Simulation summary

With DFT (PBEsol), we obtain for a 5-atom Bi cluster on Mo(110), with half a layer of O in threefold hollows (2×1) (lowest form found, unreacted with the surface) (remark: the same calculation in r2SCAN+rVV10 missed its lab check; a larger cell may hold a lower, longer shape; rests on an intact structure that is metastable against reacting with the surface; the flat form isn't level) an average adatom–adatom binding energy per atom of the cluster, isolated-adatom reference (positive = attractive) of -0.16 eV, a dissociation energy for loss of one atom as an isolated adatom of -0.02 eV, an Eb/n relative to isolated gas-phase atoms (positive = bound) of 3.11 eV and an energy required to break up into separate 3- and 2-atom clusters on the surface of -0.68 eV. With RPBE, we obtain for a 4-atom Zn cluster on Co(0001) (lowest form found, unreacted with the surface) (remark: the same calculation in r2SCAN+rVV10 missed its lab check; a larger cell may hold a lower, longer shape) an average adatom–adatom binding energy per atom of the cluster, isolated-adatom reference (positive = attractive) of 0.07 eV, a dissociation energy for loss of one atom as an isolated adatom of 0.14 eV, an excess energy per atom relative to the bulk metal of -0.25 eV, an Eb/n relative to isolated gas-phase atoms (positive = bound) of 0.99 eV and an energy required to break up into separate 2- and 2-atom clusters on the surface of 0.23 eV.